Au2H2SSe in Cm was studied in HSE06+D3(BJ) (remark: doubtful: the cell and its end members may not have kept one structure), where its energy of mixing from AuHS and AuHSe in the Aem2 structure equals 1.210 meV/atom.
Within r2SCAN+D3(BJ), Au4H4S3Se in Cm (remark: doubtful: the cell and its end members may not have kept one structure) is found to have an energy of mixing from AuHS and AuHSe in the Aem2 structure of 3.682 meV/atom.